Calculated properties

Ru2WO7 (space group No. 4) | r²SCAN+rVV10 | atomic volume 11.0 Å³/atom